Calculated properties

## Cl as an interstitial at the interface of SiO2 on Si(111), graded model, 0.65×10¹⁴ per cm²
r2SCAN results
remark: another sort of site lies lower; an idealized interface; this method failed its lab check
segregation energy from bulk Si: -2.94 eV
upward shift of the SiO₂ band edges relative to silicon caused by the dopant: -0.02 eV

## CoAl(110) on KCl(110) (rock salt structure)
r²SCAN+rVV10 results
remark: this method failed a lab check: a work of adhesion's change between two substrates
interfacial work of separation: 0.38 J/m^2
work of adhesion (capped at twice the metal surface energy): 0.38 J/m^2
wetting angle: 149 °